First-principles data

Al3Nb4 in P6/mmm, #191
functional: PBEsol
formation energy: -0.3 eV/atom

C6H9N3S2 in P21, -2.4% biaxial strain in the (001) plane
functional: rVV10
remark: doubtful: the cell isn't fully relaxed
volume: 11 Å³/atom

C20H12N4S4 in C2/c, #15
functional: r2SCAN
calculated band gap: 1.3 eV

ordered Mg0.4Hg0.6S0.4Te0.6 in Imm2, #44, P = 6 GPa
functional: WC
density of states within about 0.2 eV of the Fermi level: 0.283 states/eV per atom

C2H6Hg in P21/c, #14, keeping the C2H6Zn lattice
functional: HSE06+D3
remark: doubtful
electron effective mass: 1.38 m_e

TaCs2SBr5 in I4mm, #107
functional: EV93
remark: doubtful
hole mass (harmonic mean over directions): 1.929 m_e

ordered W0.5Mo0.5O3, ultrathin sheet
functional: PBEsol
remark: doubtful
electron affinity: 7.0 eV

CaKSbCl6 in P312, #149
functional: B3PW91
calculated band gap: 4.9 eV